Calculated properties

Compound & System & Theory & Remark & Result \\
\hline
gas-phase ligand exchange between TaH$_{2}$(CH$_{3}$O)$_{3}$ and SiH$_{4}$ to form TaH$_{3}$(CH$_{3}$O)$_{2}$ and SiH$_{3}$OCH$_{3}$ & - & PW6B95-D3(BJ) on a saddle from the learned potential OrbMol-v2 & not checked against measurements; DFT didn't confirm this saddle & singlet transition-state energy without ZPE relative to the free reactants 2.4 kJ mol⁻¹ \\
gas-phase oxidative addition Rh(C2H4)Cp + Cl2 → Rh(C2H4)CpCl2 & - & PBE0-D3(BJ) on a saddle from the learned potential OrbMol-v2 & not checked against measurements; DFT didn't confirm this saddle & singlet transition-state energy without ZPE relative to the free reactants -150.4 kJ mol⁻¹ \\
homogeneous gas reaction in which CoCl$_{2}$ oxidatively adds CH$_{4}$ to afford CoH(CH$_{3}$)Cl$_{2}$ & - & PW6B95-D3(BJ) on a saddle from the learned potential OrbMol-v2 & not checked against measurements; DFT didn't confirm this saddle & transition-state electronic energy relative to the separated reactants (quartet path) 310.4 kJ/mol \\
gas-phase reaction Co(tmeda)Cl$_{2}$ + Cl → Co(CH$_{3}$N(CH$_{2}$)CH$_{2}$CH$_{2}$N(CH$_{3}$)CH$_{3}$)Cl$_{2}$ + HCl & tmeda: tetramethylethylenediamine & PW6B95-D3(BJ) on a saddle from the learned potential OrbMol-v2 & not checked against measurements; DFT didn't confirm this saddle & electronic energy of the transition state with respect to the separated reactants, triplet pathway 1.6 kJ mol⁻¹ \\
IrH(CO)$_{4}$ + SiF$_{2}$ → Ir(SiHF$_{2}$)(CO)$_{4}$ (insertion, gas phase) & - & PBE0-D3(BJ) on a saddle from the learned potential OrbMol-v2 & not checked against measurements; DFT didn't confirm this saddle & singlet transition-state energy without ZPE relative to the free reactants 148.2 kJ mol⁻¹ \\
gas-phase oxidative addition Ru(tmm)(CO)2 + Cl2 → Ru(tmm)Cl2(CO)2 & tmm: trimethylenemethane & ωB97M-V on a saddle from the learned potential OrbMol-v2 & not checked against measurements; DFT didn't confirm this saddle & singlet transition-state energy without ZPE relative to the free reactants 16.7 kJ mol⁻¹ \\
gas-phase silylation reaction HfF$_{4}$ + Si$_{2}$Cl$_{6}$ → Hf(SiCl$_{3}$)F$_{3}$ + SiCl$_{3}$F & - & ωB97M-V on a saddle from the learned potential OrbMol-v2 & not checked against measurements; DFT didn't confirm this saddle & singlet transition-state energy without ZPE relative to the free reactants 118.6 kJ mol⁻¹ \\
the gas-phase ligand exchange Rh(acac)(cod) + SiH2Cl2 → RhH(cod) + SiHCl2OC(CH3)(CHC(CH3)(O)) & acac: acetylacetonate, cod: 1,5-cyclooctadiene & ωB97M-V on a saddle from the learned potential OrbMol-v2 & not checked against measurements; DFT didn't confirm this saddle & singlet transition-state energy without ZPE relative to the free reactants 101.0 kJ mol⁻¹ \\